Relaxed structures from a DFT study of La on Si's site near the interface of Si4O5N2 on Si(001)

They can include metastable forms and reference structures, such as a clean host or a free molecule. Learned potentials proposed many of the starting structures, and made any amorphous part.

A periodic cell (H6LaN22O54Si153, charge -1), relaxed in HSE06:
236
Lattice="11.5491 0 0 0 11.5491 0 -0.5436 -0.5228 28.8671" pbc="T T T"
O 10.85 7.401 0.194
O 0.483 11.216 0.284
O 3.338 11.28 0.358
Si 10.397 11.263 0.51
O 5.176 6.06 0.619
Si 2.099 3.561 0.742
Si 4.588 7.566 0.689
Si 4.976 11.272 0.65
O 9.623 2.721 0.761
Si 5.113 3.323 0.783
Si 9.416 7.447 1.042
Si 8.309 3.735 1.111
Si 2.291 7.572 1.08
Si 1.891 11.312 1.157
O 5.595 8.106 1.849
Si 9.748 1.518 1.914
Si 5.486 5.242 2.05
Si 9.557 9.538 2.011
Si 5.507 1.503 2.107
Si 1.834 5.523 2.111
Si 1.912 1.787 2.292
Si 9.357 5.538 2.265
Si 5.572 9.687 2.317
Si 1.854 9.406 2.44
Si 7.626 1.831 3.142
Si 11.404 5.546 3.449
Si 7.635 9.71 3.447
Si 11.462 1.79 3.509
Si 7.385 5.692 3.476
Si 3.687 5.573 3.559
Si 11.362 9.428 3.551
Si 3.765 1.689 3.662
Si 3.733 9.559 3.781
Si 7.516 3.684 4.724
Si 7.61 0.039 4.808
Si 11.364 7.474 4.846
Si 7.496 7.669 4.763
Si 3.733 3.671 4.93
Si 11.397 3.69 4.883
Si 3.735 7.514 4.924
Si 11.403 11.396 4.854
Si 3.701 11.434 5.098
Si 9.482 -0.11 6.208
Si 1.774 3.679 6.247
Si 5.679 3.672 6.226
Si 9.423 3.698 6.168
Si 1.753 7.528 6.209
Si 9.418 7.54 6.167
Si 5.658 7.577 6.246
Si 5.718 11.424 6.248
Si 1.717 11.412 6.29
Si 9.435 5.624 7.549
Si 9.46 9.484 7.532
Si 1.744 1.776 7.623
Si 5.649 1.769 7.606
Si 9.47 1.791 7.578
Si 1.769 5.62 7.592
Si 5.671 5.622 7.569
Si 1.738 9.46 7.567
Si 5.639 9.498 7.596
Si 3.699 1.752 8.928
Si 3.72 5.629 8.928
Si 11.371 5.628 8.93
Si 3.669 9.493 8.901
Si 7.562 9.485 8.937
Si 11.375 9.485 8.916
Si -0.169 1.778 8.962
Si 7.556 1.754 8.953
Si 7.554 5.623 8.961
Si -0.161 -0.161 10.317
Si 3.67 -0.166 10.297
Si 7.541 -0.162 10.332
Si -0.159 3.693 10.296
Si 3.7 3.673 10.266
Si 7.539 3.675 10.28
Si -0.158 7.583 10.275
Si 3.679 7.589 10.268
Si 7.55 7.574 10.292
Si 9.452 3.639 11.617
Si 1.784 3.655 11.635
Si 5.614 3.676 11.626
Si 9.48 7.602 11.632
Si 5.6 7.652 11.616
Si 1.772 -0.171 11.693
Si 5.579 -0.166 11.666
Si 9.471 -0.158 11.689
Si 1.76 7.553 11.656
Si 9.494 5.608 12.837
Si 5.55 5.683 12.84
Si 5.575 1.754 13.012
Si 1.764 5.582 12.959
Si 1.753 1.755 13.059
Si 9.452 1.759 13.054
Si 1.81 9.456 13.076
Si 5.626 9.516 13.111
Si 9.458 9.489 13.075
Si 7.526 5.767 14.029
Si -0.206 5.428 14.242
Si 3.707 5.661 14.295
Si -0.18 1.706 14.434
Si 7.488 1.718 14.376
Si 3.685 1.805 14.425
Si -0.145 9.409 14.396
Si 3.718 9.448 14.517
Si 7.564 9.617 14.513
Si 7.335 3.855 15.274
Si -0.123 7.35 15.522
Si 7.536 7.533 15.576
Si 3.613 3.797 15.73
Si -0.188 -0.24 15.793
Si 3.735 -0.108 15.798
Si -0.268 3.607 15.826
Si 3.745 7.457 15.851
Si 7.614 -0.02 16.05
Si 9.061 3.847 16.747
Si 5.621 4.443 16.772
Si 9.485 7.055 16.764
Si 1.7 6.847 16.895
Si 5.786 6.791 16.934
Si 1.745 0.204 16.987
H 1.73 1.703 16.967
Si 1.703 4.356 17.042
Si 5.564 -0.046 17.304
N 9.286 5.41 17.42
Si 9.671 -0.054 17.456
O 8.283 2.74 17.759
O 1.408 7.788 18.209
O 5.348 10.112 18.206
O 6.026 3.946 18.317
N 5.621 1.344 18.409
N 9.75 7.623 18.392
O 9.451 10.213 18.423
O 10.229 1.08 18.528
O 1.967 3.713 18.535
O 6.282 6.97 18.491
Si 6.876 2.591 18.581
Si 9.681 6.008 18.954
Si 1.83 -0.051 19.312
Si 9.37 8.927 19.394
O 11.102 5.455 19.487
Si 4.415 9.941 19.55
N 3.539 -0.109 19.592
O 3.417 8.659 19.568
Si 1.81 8.354 19.657
Si 4.509 1.319 19.772
N 1.026 1.485 19.919
Si 7.122 7.073 19.878
N 1.168 9.975 19.945
Si 10.854 1.293 20.029
Si 1.895 3.042 20.014
N 7.785 8.675 19.998
O 7.363 2.318 20.086
N 8.468 5.948 20.13
N 3.456 2.521 20.55
O 1.339 7.107 20.67
O 10.372 9.009 20.713
O 7.538 -0.293 20.792
Si 0.421 5.711 20.841
O 5.404 9.713 20.806
O 10.643 -0.034 20.921
O 10.091 2.46 20.856
H 6.118 6.856 20.921
O 1.294 4.293 20.957
Si 7.008 9.752 21.06
Si -0.074 10.149 21.12
Si 7.004 1.187 21.21
N 5.33 1.149 21.316
Si 8.995 5.668 21.74
H 2.865 0.523 22.061
Si 3.848 1.609 22.054
N 10.724 5.896 22.055
Si 9.198 2.669 22.22
O 8.601 4.164 22.175
O 7.924 1.676 22.434
O 8.061 6.708 22.561
O 7.326 9.289 22.591
O 0.672 10.212 22.559
Si 7.219 7.847 23.326
O 5.628 7.495 23.369
O 10.101 2.432 23.505
O 3.937 2.04 23.619
Si 10.921 6.16 23.765
H 1.037 4.575 23.899
Si 1.021 10.827 24.048
O 10.755 7.732 24.162
O 2.472 -0.033 24.337
O -0.083 0.4 24.29
N 0.803 5.454 24.34
O 3.226 8.161 24.329
H 7.043 4.435 24.362
O 9.567 5.535 24.449
Si 4.695 7.58 24.69
Si 10.564 1.612 24.821
Si 3.549 1.056 24.902
N 7.81 7.784 24.935
N 0.868 9.498 25.095
N 7.087 4.973 25.215
O 4.586 6.092 25.35
Si 8.351 6.13 25.345
O 4.873 0.271 25.416
Si 10.883 8.817 25.366
O 9.756 9.974 25.384
Si 2.178 8.515 25.541
O 9.284 0.975 25.672
O -0.282 2.625 25.79
N 5.368 8.668 25.843
Si 1.221 5.57 26.031
O 3.009 1.984 26.102
Si 7.048 8.88 26.058
N 7.276 10.607 26.058
Si 5.678 5.203 26.169
O 1.777 7.103 26.179
Si 8.92 11.052 26.271
O 2.396 4.514 26.406
Si 5.902 -0.042 26.653
O 2.939 9.397 26.654
N 5.004 3.743 26.763
O 10.791 8.124 26.812
Si 3.303 3.331 26.998
N -0.086 5.423 27.046
N 8.862 6.169 26.978
Si 4.427 9.14 27.192
O 6.426 1.372 27.254
O 6.258 6.092 27.41
La 10.119 3.456 27.485
Si 10.466 6.666 27.453
O 7.463 8.408 27.559
Si 6.005 2.836 27.861
N 5.092 10.574 27.889
O 9.279 10.992 27.862
Si 7.594 6.824 27.969
O 7.429 3.553 28.308
O 4.353 7.942 28.258
H 1.212 7.279 28.594
O 0.265 2.857 28.706
N 3.063 3.001 28.702

A periodic cell (H6LaN22O54Si153, net moment 1 μB), relaxed in HSE06:
236
Lattice="11.5491 0 0 0 11.5491 0 -0.5436 -0.5228 28.8671" pbc="T T T"
O 10.89 7.509 0.208
O 3.284 11.333 0.349
O 0.38 11.405 0.344
Si 10.295 11.469 0.509
O 5.124 6.038 0.614
Si 4.925 11.257 0.628
Si 2.065 3.562 0.732
Si 4.563 7.555 0.682
Si 5.094 3.294 0.786
Si 8.498 3.638 1.044
O 9.717 4.745 1.013
Si 2.273 7.599 1.073
Si 9.47 7.66 1.057
Si 1.837 11.385 1.158
O 5.585 8.09 1.833
Si 9.496 1.678 1.981
Si 5.479 5.225 2.026
Si 9.538 9.725 2.042
Si 5.457 1.476 2.127
Si 1.86 5.542 2.105
Si 1.861 1.832 2.315
Si 9.568 5.79 2.349
Si 5.529 9.674 2.299
Si 1.811 9.448 2.403
Si 7.521 1.627 3.357
Si 7.462 5.548 3.368
Si 7.592 9.662 3.442
Si 11.368 1.872 3.475
Si -0.02 5.635 3.565
Si 3.705 5.574 3.562
Si 11.348 9.501 3.56
Si 3.716 1.708 3.688
Si 3.69 9.569 3.757
Si 7.513 3.618 4.742
Si 7.529 7.577 4.701
Si 11.366 -0.078 4.845
Si 3.724 3.684 4.948
Si 11.391 3.722 4.913
Si 3.731 7.527 4.91
Si 11.395 7.567 4.902
Si 7.538 11.437 4.923
Si 3.659 11.431 5.096
Si 9.473 -0.113 6.237
Si 5.668 3.668 6.239
Si 9.417 3.697 6.191
Si 5.676 7.55 6.203
Si 9.417 7.538 6.168
Si 1.78 7.563 6.243
Si 1.681 -0.108 6.292
Si 1.769 3.686 6.269
Si 5.639 11.395 6.307
Si 9.449 9.474 7.547
Si 1.742 1.786 7.643
Si 5.637 1.767 7.625
Si 9.46 1.791 7.599
Si 1.759 5.634 7.602
Si 5.663 5.621 7.57
Si 9.425 5.628 7.56
Si 1.735 9.491 7.584
Si 5.632 9.45 7.605
Si 3.693 1.753 8.948
Si 3.712 5.63 8.933
Si 11.362 5.627 8.94
Si 3.665 9.485 8.914
Si 7.552 9.482 8.948
Si 11.368 9.479 8.928
Si 7.546 1.753 8.969
Si 11.375 1.775 8.976
Si 7.543 5.628 8.967
Si -0.167 -0.166 10.327
Si 3.677 -0.17 10.306
Si 7.534 -0.165 10.343
Si -0.167 3.692 10.305
Si 3.693 3.677 10.277
Si 7.53 3.679 10.286
Si -0.167 7.578 10.287
Si 3.665 7.583 10.279
Si 7.541 7.572 10.303
Si 9.443 3.638 11.622
Si 1.777 3.652 11.643
Si 5.607 3.678 11.634
Si 9.472 7.598 11.642
Si 5.59 7.651 11.622
Si 1.772 -0.18 11.696
Si 5.577 -0.168 11.68
Si 9.465 -0.163 11.696
Si 1.75 7.544 11.668
Si 9.486 5.604 12.844
Si 5.542 5.682 12.847
Si 5.573 1.754 13.018
Si 1.757 5.574 12.97
Si 1.751 1.747 13.061
Si 9.446 1.756 13.057
Si 1.807 9.449 13.081
Si 5.622 9.511 13.119
Si 9.452 9.484 13.082
Si 7.518 5.764 14.035
Si -0.213 5.42 14.248
Si 3.702 5.654 14.302
Si -0.184 1.699 14.434
Si 7.485 1.716 14.38
Si 3.683 1.8 14.428
Si -0.148 9.402 14.397
Si 3.714 9.441 14.523
Si 7.559 9.612 14.52
Si 7.332 3.851 15.279
Si -0.127 7.343 15.522
Si 7.529 7.527 15.582
Si 3.613 3.79 15.734
Si -0.19 -0.249 15.792
Si 3.735 -0.115 15.799
Si -0.27 3.598 15.828
Si 3.742 7.45 15.856
Si 7.612 -0.024 16.049
Si 9.061 3.84 16.748
Si 5.619 4.434 16.781
Si 9.48 7.048 16.762
Si 1.696 6.836 16.893
Si 5.781 6.782 16.942
Si 1.744 0.204 16.981
H 1.727 1.703 16.954
Si 1.7 4.349 17.041
Si 5.565 -0.055 17.306
N 9.288 5.402 17.42
Si 9.668 -0.062 17.451
O 8.284 2.731 17.758
O 1.404 7.77 18.209
O 5.352 10.104 18.209
O 6.029 3.937 18.324
N 5.623 1.336 18.408
N 9.744 7.618 18.389
O 9.434 10.209 18.42
O 10.234 1.071 18.517
O 1.965 3.711 18.534
O 6.274 6.959 18.5
Si 6.88 2.58 18.583
Si 9.684 6.004 18.951
Si 1.833 -0.055 19.303
Si 9.36 8.921 19.389
O 11.103 5.452 19.491
Si 4.415 9.932 19.55
N 3.54 -0.116 19.591
O 3.416 8.651 19.563
Si 1.811 8.346 19.651
Si 4.512 1.312 19.769
N 1.03 1.48 19.914
Si 7.121 7.061 19.882
N 1.165 9.968 19.924
Si 10.858 1.288 20.018
Si 1.898 3.036 20.011
N 7.78 8.663 20.004
O 7.373 2.298 20.085
N 8.472 5.942 20.13
N 3.459 2.516 20.546
O 1.34 7.104 20.673
O 10.367 9.001 20.703
O 7.538 -0.312 20.813
O 10.093 2.457 20.839
Si 0.428 5.706 20.84
O 5.398 9.701 20.812
O 10.645 -0.038 20.912
H 6.127 6.84 20.935
O 1.3 4.288 20.958
Si 7.001 9.734 21.069
Si -0.076 10.14 21.095
Si 7.008 1.173 21.214
N 5.332 1.144 21.315
Si 9.006 5.654 21.733
Si 3.85 1.606 22.047
H 2.869 0.52 22.057
N 10.732 5.884 22.063
Si 9.202 2.662 22.201
O 8.605 4.156 22.173
O 7.934 1.667 22.434
O 0.68 10.184 22.53
O 8.087 6.682 22.583
O 7.311 9.257 22.601
Si 7.226 7.814 23.329
O 5.643 7.429 23.385
O 10.12 2.442 23.483
O 3.936 2.037 23.616
Si 10.928 6.152 23.768
H 1.111 4.624 23.87
Si 1.008 10.811 24.011
O -0.128 0.352 24.245
O 10.733 7.721 24.172
O 2.436 -0.019 24.317
O 3.243 8.115 24.326
H 7.073 4.418 24.42
N 0.817 5.462 24.352
O 9.6 5.506 24.494
Si 4.709 7.536 24.7
Si 10.565 1.591 24.779
Si 3.536 1.04 24.88
N 7.82 7.757 24.944
N 0.875 9.482 25.063
N 7.133 4.942 25.283
O 4.832 0.195 25.37
O 4.63 6.066 25.412
Si 8.382 6.123 25.37
Si 10.886 8.823 25.356
O 9.755 9.976 25.409
Si 2.187 8.507 25.518
O 9.26 0.985 25.619
O -0.239 2.573 25.755
N 5.373 8.64 25.842
Si 1.257 5.58 26.031
N 7.26 10.577 26.027
O 3.042 1.967 26.106
Si 7.053 8.854 26.05
Si 8.89 -0.475 26.238
Si 5.722 5.178 26.229
O 1.812 7.104 26.193
O 2.413 4.502 26.412
Si 5.854 -0.12 26.604
O 2.939 9.393 26.634
N 5.031 3.715 26.803
O 10.828 8.15 26.813
Si 3.315 3.314 27
N 8.903 6.186 27.009
N -0.046 5.46 27.066
O 6.356 1.288 27.203
Si 4.415 9.099 27.181
La 10.174 3.535 27.373
O 6.32 6.018 27.505
Si 10.504 6.709 27.474
O 7.455 8.399 27.562
O 9.209 -0.451 27.847
Si 5.991 2.723 27.853
N 5.065 10.533 27.883
Si 7.634 6.832 28
O 4.336 7.889 28.229
O 7.518 3.219 28.293
H 1.23 7.267 28.57
O 0.217 2.834 28.713
N 3.048 2.982 28.706

A periodic cell (H6N22O54Si154), relaxed in r2SCAN:
236
Lattice="11.5491 0 0 0 11.5491 0 -0.5436 -0.5228 28.8671" pbc="T T T"
Si 9.504 4.094 0.018
O 10.852 7.392 0.159
O 0.43 11.22 0.282
O 3.318 11.28 0.345
Si 10.337 11.237 0.518
O 9.65 2.593 0.631
O 5.132 6.033 0.575
Si 4.56 7.547 0.645
Si 4.962 11.255 0.635
Si 2.163 3.584 0.687
Si 5.209 3.317 0.77
Si 9.411 7.436 1.022
Si 2.269 7.581 1.034
Si 1.858 11.304 1.13
O 5.566 8.069 1.818
Si 9.653 1.531 1.885
Si 5.472 5.239 2.016
Si 9.549 9.506 2.011
Si 5.515 1.486 2.092
Si 9.432 5.418 2.059
Si 1.836 5.526 2.066
Si 1.85 1.799 2.219
Si 5.554 9.653 2.291
Si 1.835 9.399 2.416
Si 7.612 1.674 3.251
Si 7.452 5.537 3.324
Si 11.399 5.517 3.383
Si 7.619 9.623 3.416
Si 11.407 1.794 3.463
Si 3.688 5.56 3.528
Si 11.353 9.41 3.542
Si 3.725 1.713 3.601
Si 3.717 9.544 3.755
Si 7.523 3.617 4.705
Si 7.534 7.543 4.668
Si 11.362 7.441 4.809
Si 11.386 11.394 4.823
Si 7.587 11.458 4.834
Si 3.717 3.665 4.909
Si 11.392 3.681 4.853
Si 3.727 7.498 4.895
Si 3.666 11.443 5.042
Si 9.418 7.499 6.135
Si 5.668 3.65 6.201
Si 1.76 3.67 6.231
Si 9.427 3.677 6.156
Si 1.748 7.5 6.186
Si 5.68 7.516 6.177
Si 5.668 11.406 6.234
Si 9.485 11.42 6.206
Si 1.7 11.408 6.266
Si 9.427 5.602 7.543
Si 1.726 9.444 7.538
Si 5.64 9.45 7.547
Si 9.451 9.45 7.512
Si 1.734 1.766 7.611
Si 5.64 1.754 7.596
Si 9.462 1.776 7.575
Si 1.76 5.605 7.586
Si 5.665 5.597 7.554
Si 3.689 1.742 8.922
Si 3.713 5.614 8.921
Si 11.364 5.614 8.928
Si 3.667 9.466 8.87
Si 7.549 9.471 8.918
Si 11.368 9.468 8.902
Si 7.546 1.746 8.951
Si 11.374 1.766 8.96
Si 7.544 5.609 8.957
Si -0.169 -0.176 10.312
Si 3.668 -0.186 10.278
Si 7.53 -0.174 10.326
Si -0.17 3.682 10.3
Si 3.691 3.662 10.27
Si 7.527 3.667 10.289
Si -0.167 7.572 10.275
Si 3.671 7.577 10.263
Si 7.537 7.565 10.288
Si 1.775 3.65 11.643
Si 9.443 3.635 11.627
Si 5.601 3.674 11.642
Si 5.589 7.648 11.621
Si 9.469 7.598 11.635
Si 1.77 -0.182 11.687
Si 5.568 -0.171 11.667
Si 9.462 -0.164 11.688
Si 1.752 7.55 11.66
Si 9.483 5.607 12.851
Si 5.537 5.686 12.861
Si 5.561 1.747 13.028
Si 1.755 5.58 12.971
Si 1.747 1.746 13.064
Si 9.444 1.752 13.065
Si 1.803 9.456 13.087
Si 5.616 9.516 13.12
Si 9.451 9.488 13.084
Si 7.517 5.77 14.052
Si -0.214 5.438 14.261
Si 3.69 5.669 14.322
Si 7.479 1.719 14.393
Si 3.669 1.807 14.449
Si -0.153 9.42 14.413
Si -0.184 1.707 14.45
Si 3.71 9.457 14.537
Si 7.556 9.622 14.525
Si 7.324 3.855 15.296
Si -0.13 7.364 15.543
Si 7.526 7.545 15.599
Si -0.192 -0.233 15.826
Si 3.725 -0.104 15.833
Si -0.269 3.613 15.847
Si 3.603 3.804 15.762
Si 3.724 7.472 15.885
Si 7.615 -0.017 16.075
Si 9.059 3.859 16.762
Si 5.616 4.444 16.809
Si 9.48 7.083 16.791
Si 1.737 0.17 17.049
Si 5.771 6.798 16.954
Si 1.675 6.884 16.951
H 1.728 1.669 17.063
Si 1.693 4.373 17.082
Si 5.57 -0.042 17.328
N 9.276 5.427 17.429
Si 9.673 -0.03 17.499
O 8.293 2.761 17.792
O 5.343 10.112 18.228
O 1.356 7.848 18.253
N 5.64 1.345 18.446
O 6.032 3.956 18.359
N 9.758 7.634 18.432
O 6.268 6.979 18.513
O 9.475 10.238 18.479
O 10.223 1.135 18.556
Si 6.892 2.602 18.622
O 1.96 3.712 18.57
Si 9.679 6.006 18.966
Si 1.824 -0.052 19.389
Si 9.373 8.939 19.438
O 11.107 5.439 19.483
N 3.542 -0.099 19.634
O 3.393 8.672 19.591
Si 4.407 9.943 19.572
Si 1.783 8.377 19.715
Si 4.525 1.324 19.806
Si 7.114 7.07 19.895
N 1.024 1.49 19.979
N 7.781 8.672 20.021
Si 10.844 1.333 20.064
O 7.398 2.328 20.127
Si 1.902 3.042 20.05
N 8.457 5.927 20.139
N 1.165 9.994 20.091
N 3.467 2.53 20.583
O 1.328 7.103 20.704
O 7.544 -0.292 20.81
Si 0.416 5.701 20.842
O 10.35 9.027 20.787
O 5.396 9.712 20.83
O 10.563 -0.005 20.914
H 6.115 6.849 20.941
O 10.14 2.505 20.95
O 1.3 4.296 20.996
Si 7.001 9.755 21.076
Si -0.135 10.206 21.206
Si 7.036 1.193 21.25
N 5.356 1.168 21.358
Si 8.976 5.652 21.75
N 10.713 5.872 22.049
H 2.897 0.525 22.103
Si 3.866 1.622 22.085
Si 9.23 2.683 22.31
O 8.591 4.163 22.251
O 7.98 1.652 22.48
O 8.058 6.706 22.574
O 7.307 9.291 22.612
O 0.483 10.429 22.701
Si 7.196 7.841 23.328
O 5.601 7.475 23.366
O 10.121 2.482 23.638
O 3.927 2.074 23.65
Si 10.916 6.18 23.736
H 1.153 4.682 23.806
O 10.775 7.772 24.066
Si 0.96 10.944 24.191
H 7.029 4.431 24.317
N 0.798 5.462 24.344
O 3.168 8.132 24.337
O 2.476 -0.032 24.373
O 9.598 5.573 24.484
O 0.028 0.617 24.692
Si 4.652 7.56 24.676
Si 3.546 1.071 24.916
N 7.795 7.784 24.934
Si 10.442 1.715 25.026
N 7.048 5.005 25.148
N 0.831 9.529 25.138
O 4.528 6.071 25.349
Si 8.329 6.123 25.331
Si 10.856 8.803 25.322
O 4.873 0.3 25.431
O 9.741 9.965 25.387
Si 2.139 8.531 25.551
O 9.178 0.951 25.696
N 5.33 8.657 25.817
Si 1.261 5.57 26.004
Si 7.01 8.866 26.044
N 7.24 10.585 26.039
O 2.971 1.991 26.115
O 10.915 2.833 26.086
Si 5.666 5.196 26.136
O 1.727 7.108 26.216
Si 8.873 11.021 26.28
O 2.394 4.503 26.444
Si 5.9 -0.046 26.659
N 5.037 3.715 26.744
O 10.798 7.988 26.712
O 2.91 9.402 26.662
Si 3.354 3.319 26.999
N -0.096 5.317 27.047
N 8.803 6.185 26.968
Si 4.408 9.135 27.172
O 6.452 1.342 27.287
O 6.218 6.091 27.387
Si 10.389 6.598 27.43
Si 10.913 3.717 27.458
O 7.398 8.416 27.565
Si 6.109 2.845 27.834
N 5.074 10.563 27.879
O 9.224 10.91 27.867
Si 7.546 6.831 27.962
O 7.527 3.607 28.077
O 4.337 7.922 28.222
O 0.47 2.977 28.402
H 1.177 7.293 28.556
N 3.146 2.98 28.704
